Computed values

near-interface V_Ga at HfO2/GaAs(110), distance 5.0 Å into GaAs from interface 2, (110) lower face of GaAs meeting HfO2, site coordinated by 4 As by HSE (remark: one site in one model; shallow levels aren't counted; the defect moves or rebonds away from this site) → equilibrium trap charge state with the Fermi level at E_v of GaAs 1 e, most stable defect charge when the Fermi energy is at the bottom of the GaAs conduction band -3 e